## clean Si(100) surface in the p(2×2) buckled-dimer reconstruction, etch step CF4(g) → CF3 (on 1 Si) + F (on 1 Si) (CF4 breaking its C-F bond), in-plane supercell area: 1.18 nm2
rev-vdW-DF2//r2SCAN+rVV10 results
remark: not checked against measurements
ΔE_ads before reaction (negative if bound): -0.16 eV
reaction energy referenced to the separated reactants: -2.69 eV

## amorphous SiO2 terminated with free OH groups at 1.4 per nm², etch step (*O)2SiF2 + HF(g) → (*O)SiF3 + *OH (HF breaking the Si-O back bond; once the site has reacted with 1 HF), Si site with initial bond lengths Si-F 1.58, 1.58 Å and Si-O 1.59, 1.60 Å, breaking the 1.60 Å bond, 1.45 nm² cell
RPBE//r2SCAN+rVV10 results
remark: not checked against measurements; one patch of a glass that a learned potential made; one site of one small amorphous model; the surface is metastable, as it has a lower form
ΔE_ads prior to reaction (< 0 when bound): 0.01 eV
ΔE_rxn from isolated reactants to product: -0.11 eV
reaction energy ΔE at the best site identified (product minus isolated reactants): -0.59 eV